Al3B2As5 (Imm2) | rVV10 | hole mass (harmonic mean over directions) 0.208 m_e
Mg4ZnSe5 (R3m) | TASK | hole mass (harmonic mean over directions) 0.617 m_e
Na2YScSeS3 (Pm) | DFT-PBEsol | hole mass (harmonic mean over directions) 0.480 m_e | shear modulus (Hill average) 32.09 GPa | Young's modulus (Hill average) 79.14 GPa | highest zone-centre vibration of the computed cell 295.3 cm⁻¹ | energy of mixing from Na2YScSe4 and Na2YScS4 in the P2/m structure 1.850 meV/atom | Poisson's ratio (Hill average) 0.233
KNa2P (Fm-3m) | DFT-PBEsol | hole mass (harmonic mean over directions) 0.309 m_e | shear modulus (Hill average) 15.18 GPa | Young's modulus (Hill average) 37.96 GPa | elastic constant C11 42.01 GPa | elastic constant C12 17.04 GPa
Na2H2Cl3F (Pm) | HLE17 (remark: doubtful) | hole mass (harmonic mean over directions) 3.416 m_e
Cs2SCl6 (Fm-3m) | DFT-PBEsol | hole mass (harmonic mean over directions) 2.438 m_e | shear modulus (Hill average) 6.60 GPa | Young's modulus (Hill average) 16.71 GPa | elastic constant C11 18.87 GPa | elastic constant C12 8.38 GPa
NaIrSSe (R3m) | DFT-r2SCAN | hole mass (harmonic mean over directions) 1.014 m_e
TlGaAl3As5 (Imm2) | SOGGA | hole mass (harmonic mean over directions) 0.107 m_e